Calculated properties

We ran transition-state theory on rev-vdW-DF2//r2SCAN+rVV10 on the reaction [C6H5N]H* + Hf(NMe2)4 → [C6H5N]Hf(NMe2)3* + HNMe2 (Hf(NMe2)4 = tetrakis(dimethylamido)hafnium) at a full inhibitor layer of aniline (bound by aniline → C6H6N* + ½ H2; 2.7 per nm²), less one molecule per cell, on clean W(110) (10 Pa gas pressure, 1.48 nm² cell) (remark: not checked against measurements; its electronic state is in doubt; with estimated vibrations) and found that its Arrhenius activation energy at 250 °C, relative to the adsorbed state is 0.36 eV, its log10 k_fwd (k_fwd in s⁻¹, adsorbed reactant) at 250 °C is 5.0, its log10 of the back-reaction rate constant in s⁻¹ at 250 °C is 8.1 and its log10 of the probability of reaction per gas-surface collision at 250 °C is -6.7.
When the reaction N-H* + Ru(acac)2(CO)2 → N-Ru(acac)(CO)2* + Hacac (Ru(acac)2(CO)2 = bis(acetylacetonato)dicarbonylruthenium) on a-Si3N4 slab terminated by NH2 (4.3 nm⁻²) and NH (4.3 nm⁻²) (10 Pa gas pressure, 2.33 nm² cell) is calculated with transition-state theory on optB88-vdW//r2SCAN+rVV10 (remark: r2SCAN+rVV10 missed its lab check on sticking probabilities; its edge-sharing tetrahedra may be unusually reactive; one patch of a glass that a learned potential made; the saddle may be that of another motion; the slab has a lower form), the Arrhenius activation energy at 250 °C, relative to the adsorbed state is 1.29 eV, the log10 k_fwd (k_fwd in s⁻¹, adsorbed reactant) at 250 °C is 0.0, the log10 of the back-reaction rate constant in s⁻¹ at 250 °C is 10.9 and the log10 of the probability of reaction per gas-surface collision at 250 °C is -10.1.
We ran transition-state theory on r2SCAN+rVV10 on the reaction Hf(NMe2)4 → Hf(NMe2)3* + NMe2* (Hf(NMe2)4 = tetrakis(dimethylamido)hafnium) at a full inhibitor layer of butanethiol (bound by BuSH → C4H9S* + H*; 0.8 per nm²) on adsorbate-free amorphous HfO2 (10 Pa gas pressure, 1.19 nm² cell) (remark: not checked against measurements; an unconfirmed saddle; one patch of a glass that a learned potential made; with estimated vibrations) and found that its Arrhenius activation energy at 250 °C, relative to the adsorbed state is 1.36 eV, its log10(A / s⁻¹) for the reaction from the adsorbed state at 250 °C is 13.1, its log10 k_fwd (k_fwd in s⁻¹, adsorbed reactant) at 250 °C is 0.0, its log10 of the back-reaction rate constant in s⁻¹ at 250 °C is 8.6 and its log10 of forward reaction events per site per second at 250 °C, disregarding the reverse reaction is 0.0.
When the reaction Ru(PhEt)(Et-chd) → Ru(Et-chd)* + PhEt* (Ru(PhEt)(Et-chd) = (1-ethyl-1,4-cyclohexadiene)(ethylbenzene)ruthenium) at a full inhibitor layer of aniline (bound by aniline → C6H6N* + ½ H2; 5.4 per nm²) on clean Cu(111) (10 Pa gas pressure, 1.48 nm² cell) is calculated with transition-state theory on rev-vdW-DF2//r2SCAN+rVV10 (remark: not checked against measurements; a higher saddle may lie on the way; a surface atom is drawn up, over an unknown barrier; from a constrained structure, not a true saddle; with estimated vibrations), the Arrhenius activation energy at 250 °C, relative to the adsorbed state is 2.78 eV, the log10 k_fwd (k_fwd in s⁻¹, adsorbed reactant) at 250 °C is -12.7, the log10 of the back-reaction rate constant in s⁻¹ at 250 °C is 6.4 and the log10 of forward reaction events per site per second at 250 °C, disregarding the reverse reaction is -22.7.
We ran transition-state theory on optB88-vdW//r2SCAN+rVV10 on the reaction C4H10O3P* + H2O → BuPO3H2 + OH* at a full inhibitor layer of butylphosphonic acid (bound by BuPO3H2 + OH* → PC4H10O3* + H2O; 5.4 per nm²) on a-Al2O3 (7.2 OH/nm²) (10 Pa gas pressure, 1.11 nm² cell) (remark: r2SCAN+rVV10 missed its lab check on layers' densities and losses; an upper limit; one patch of a glass that a learned potential made; the reference surface relaxed to a lower form; the slab has a lower form) and found that its Arrhenius activation energy at 250 °C, relative to the adsorbed state is 0.84 eV, its log10 k_fwd (k_fwd in s⁻¹, adsorbed reactant) at 250 °C is 3.2 and its log10 of the probability of reaction per gas-surface collision at 250 °C is -11.1.
When the reaction [C3H4F3S]* + Ru(tmm)(CO)3 → [C3H4F3S]Ru(tmm)(CO)2* + CO (Ru(tmm)(CO)3 = tricarbonyl(trimethylenemethane)ruthenium) at a full inhibitor layer of CF3C2H4SH (bound by CF3C2H4SH → C3H4SF3* + ½ H2; 5.6 per nm²) on clean TiN(100) (10 Pa gas pressure, 1.78 nm² cell) is calculated with transition-state theory on rev-vdW-DF2//r2SCAN+rVV10 (remark: not checked against measurements; from a constrained structure, not a true saddle; with estimated vibrations), the Arrhenius activation energy at 250 °C, relative to the adsorbed state is 8.39 eV, the log10 k_fwd (k_fwd in s⁻¹, adsorbed reactant) at 250 °C is -69.5 and the log10 of the probability of reaction per gas-surface collision at 250 °C is -86.0.
We ran transition-state theory on optB88-vdW//r2SCAN+rVV10 on the reaction O-H* + Mo(MeCp)(CO)2(NO) → O-Mo(CO)2(NO)* + MeCpH (Mo(MeCp)(CO)2(NO) = dicarbonyl(methylcyclopentadienyl)(nitrosyl)molybdenum) at a full inhibitor layer of (dimethylamino)trimethylsilane (bound by SiMe3(NMe2) + H* → SiC3H9* + C2H7N; 2.8 per nm²), less one molecule per cell, on amorphous SiO2 with 4.1 OH per nm² (1.45 nm² cell, gas at 10 Pa) (remark: not checked against measurements; from a constrained structure, not a true saddle; one patch of a glass that a learned potential made; the slab has a lower form; with estimated vibrations) and found that its Arrhenius activation energy at 250 °C, relative to the adsorbed state is 1.16 eV, its log10 k_fwd (k_fwd in s⁻¹, adsorbed reactant) at 250 °C is 1.6 and its log10 of the probability of reaction per gas-surface collision at 250 °C is -8.3.
When the reaction Ru(tmm)(CO)3 → C7H5O3Ru* + H* (by C-H scission; Ru(tmm)(CO)3 = tricarbonyl(trimethylenemethane)ruthenium) at a full inhibitor layer of aniline (bound by aniline → C6H6N* + ½ H2; 3.4 per nm²), less one molecule per cell, on bare WC(0001), ending in W (0.88 nm² cell, gas at 10 Pa) is calculated with transition-state theory on rev-vdW-DF2//r2SCAN+rVV10 (remark: not checked against measurements; the layer has a lower form; with estimated vibrations), the Arrhenius activation energy at 250 °C, relative to the adsorbed state is 0.28 eV, the log10 k_fwd (k_fwd in s⁻¹, adsorbed reactant) at 250 °C is 10.7, the log10 of the back-reaction rate constant in s⁻¹ at 250 °C is 3.3 and the log10 of the probability of reaction per gas-surface collision at 250 °C is 0.0.
When the reaction MoOCl3* + H2 → MoHOCl2* + HCl on disordered RuO2 layer on Ru(0001), with 3.8 OH per nm² (a model of ruthenium's native oxide), carrying the product of O-H* + MoOCl4 → O-MoOCl3* + HCl (10 Pa gas pressure, 1.57 nm² cell) is calculated with transition-state theory on rev-vdW-DF2//r2SCAN+rVV10 (remark: not checked against measurements; its electronic state is in doubt; one patch of a glass that a learned potential made), the Arrhenius activation energy at 250 °C, relative to the adsorbed state is 0.97 eV, the log10 k_fwd (k_fwd in s⁻¹, adsorbed reactant) at 250 °C is 1.6, the log10 of the back-reaction rate constant in s⁻¹ at 250 °C is 10.2, the Arrhenius-form activation energy for release of the gaseous product from the surface at 250 °C is 0.11 eV, the log10 of the desorption rate constant of the gaseous product in s⁻¹ at 250 °C is 12.5 and the log10 of the probability of reaction per gas-surface collision at 250 °C is -12.3.
We ran transition-state theory on optB88-vdW//r2SCAN+rVV10 on the reaction Hf(NMe2)4 → C8H23HfN4* + H* (by C-H scission; Hf(NMe2)4 = tetrakis(dimethylamido)hafnium) on Ru(0001) with 1 ML of H in fcc hollow sites (10 Pa gas pressure, 1.01 nm² cell) (remark: r2SCAN+rVV10 missed its lab check on sticking probabilities; another reaction may be faster; from a constrained structure, not a true saddle; with estimated vibrations) and found that its Arrhenius activation energy at 250 °C, relative to the adsorbed state is 1.11 eV, its log10 k_fwd (k_fwd in s⁻¹, adsorbed reactant) at 250 °C is 3.2, its log10 of the back-reaction rate constant in s⁻¹ at 250 °C is 11.7 and its log10 of the probability of reaction per gas-surface collision at 250 °C is -6.5.
We ran transition-state theory on r2SCAN+rVV10 on the reaction Si-H* + RuCp2 → Si-Ru(C5H5)* + CpH (RuCp2 = bis(cyclopentadienyl)ruthenium) on Si(110), with one H on each top Si atom (1.25 nm² cell, gas at 10 Pa) (remark: this method missed its lab check on sticking probabilities) and found that its Arrhenius activation energy at 250 °C, relative to the adsorbed state is 2.33 eV, its log10(A / s⁻¹) for the reaction from the adsorbed state at 250 °C is 13.2, its log10 k_fwd (k_fwd in s⁻¹, adsorbed reactant) at 250 °C is -9.2, its log10 of the back-reaction rate constant in s⁻¹ at 250 °C is 10.8 and its log10 of the probability of reaction per gas-surface collision at 250 °C is -22.2.
We ran transition-state theory on HSE06-D3(BJ)//r2SCAN+rVV10 on the reaction Ru(tmm)(CO)3 → C7H5O3Ru* + H* (by C-H scission; Ru(tmm)(CO)3 = tricarbonyl(trimethylenemethane)ruthenium) at a full inhibitor layer of ethanol (bound by EtOH + OH* → C2H5O* + H2O; 5.7 per nm²) on (0001) surface of wurtzite CoO bearing 5.7 bridging OH groups per square nanometre, representing cobalt native oxide (10 Pa gas pressure, 1.40 nm² cell) (remark: not checked against measurements; an unconfirmed saddle; the inhibitors move aside, over an unknown barrier; with estimated vibrations) and found that its Arrhenius activation energy at 250 °C, relative to the adsorbed state is 2.76 eV, its log10 k_fwd (k_fwd in s⁻¹, adsorbed reactant) at 250 °C is -13.7, its log10 of the back-reaction rate constant in s⁻¹ at 250 °C is 12.2 and its log10 of forward reaction events per site per second at 250 °C, disregarding the reverse reaction is -24.6.
When the reaction [C4H9S]* + Hf(NMe2)4 → NMe2* + [C4H9S]Hf(NMe2)3 (Hf(NMe2)4 = tetrakis(dimethylamido)hafnium) at a full inhibitor layer of butanethiol (bound by BuSH + OH* → C4H9S* + H2O; 5.8 per nm²) on hexagonal-phase La2O3(0001) hydroxylated to 10.0 OH groups/nm² (10 Pa gas pressure, 1.20 nm² cell) is calculated with transition-state theory on r2SCAN+rVV10 (remark: not checked against measurements; from a constrained structure, not a true saddle; the slab has a lower form; the surface has many forms, and lower ones may exist; with estimated vibrations), the Arrhenius activation energy at 250 °C, relative to the adsorbed state is 9.29 eV, the log10(A / s⁻¹) for the reaction from the adsorbed state at 250 °C is 7.2, the log10 k_fwd (k_fwd in s⁻¹, adsorbed reactant) at 250 °C is -82.3 and the log10 of the probability of reaction per gas-surface collision at 250 °C is -96.4.
We ran transition-state theory on optB88-vdW//r2SCAN+rVV10 on the reaction ZnEt2 → C4H9Zn* + H* (by C-H scission; ZnEt2 = diethylzinc) at a full inhibitor layer of butanethiol (bound by BuSH → C4H9S* + ½ H2; 5.9 per nm²) on bare Mo(110) (1.54 nm² cell, gas at 10 Pa) (remark: not checked against measurements; from a constrained structure, not a true saddle; the inhibitors move aside, over an unknown barrier; the top may be a constrained point on the way into the layer; with estimated vibrations) and found that its Arrhenius activation energy at 250 °C, relative to the adsorbed state is 2.35 eV, its log10 k_fwd (k_fwd in s⁻¹, adsorbed reactant) at 250 °C is -10.0 and its log10 of the probability of reaction per gas-surface collision at 250 °C is -23.0.
When the reaction [C4H9S]* + Hf(NMe2)4 → NMe2* + [C4H9S]Hf(NMe2)3 (Hf(NMe2)4 = tetrakis(dimethylamido)hafnium) at a full inhibitor layer of butanethiol (bound by BuSH → C4H9S* + H*; 2.5 per nm²), less one molecule per cell, on clean TiC(100) (10 Pa gas pressure, 1.21 nm² cell) is calculated with transition-state theory on rev-vdW-DF2//r2SCAN+rVV10 (remark: not checked against measurements; crowded by its periodic images; from a constrained structure, not a true saddle; with estimated vibrations), the Arrhenius activation energy at 250 °C, relative to the adsorbed state is 1.47 eV and the log10 k_fwd (k_fwd in s⁻¹, adsorbed reactant) at 250 °C is -1.0.
When the reaction MoO2Br* + H2 → MoHO2* + HBr on MoO2Br2-reacted AlN(0001) (N-H* → N-MoO2Br*, HBr byproduct) with an initial termination of NH2 on 3/4 and NH3 on 1/4 of the top Al sites (10 Pa gas pressure, 1.00 nm² cell) is calculated with transition-state theory on ωB97M-V//r2SCAN+rVV10 (remark: not checked against measurements; an unconfirmed saddle; the polar slab has an unscreened field; the precursor's own reaction is doubtful; with estimated vibrations), the Arrhenius activation energy at 250 °C, relative to the adsorbed state is 1.69 eV, the log10 k_fwd (k_fwd in s⁻¹, adsorbed reactant) at 250 °C is -4.7 and the log10 of the probability of reaction per gas-surface collision at 250 °C is -17.3.
When the reaction Mo(C6H6)2 → C12H11Mo* + H* (by C-H scission, and then H2O leaves to the gas, taking the surface's OH with it) on amorphous MoO3 with 4.1 OH per nm² (a model of molybdenum's native oxide) (1.46 nm² cell, gas at 10 Pa) is calculated with transition-state theory on optB88-vdW//r2SCAN+rVV10 (remark: r2SCAN+rVV10 missed its lab check on sticking probabilities; a higher saddle may lie on the way; a lower path may exist; a structure isn't fully relaxed; its electronic state is in doubt; one patch of a glass that a learned potential made; other bonds change too; the path was followed in a higher electronic state), the Arrhenius activation energy at 250 °C, relative to the adsorbed state is 0.97 eV, the log10 k_fwd (k_fwd in s⁻¹, adsorbed reactant) at 250 °C is 6.1, the log10 of the back-reaction rate constant in s⁻¹ at 250 °C is 11.0 and the log10 of the probability of reaction per gas-surface collision at 250 °C is 0.0.
When the reaction pyridine → C5H4N* + H* (by C-H scission, on the surface's metal atoms) on distorted cubic TaN(100), bare (10 Pa gas pressure, 1.54 nm² cell) is calculated with transition-state theory on r2SCAN+rVV10 (remark: this method missed its lab check on sticking probabilities; a structure isn't fully relaxed; the ideal slab's distortion is peculiar to this cell), the Arrhenius activation energy at 250 °C, relative to the adsorbed state is 1.28 eV, the log10(A / s⁻¹) for the reaction from the adsorbed state at 250 °C is 14.2, the log10 k_fwd (k_fwd in s⁻¹, adsorbed reactant) at 250 °C is 1.8 and the log10 of the probability of reaction per gas-surface collision at 250 °C is 0.0.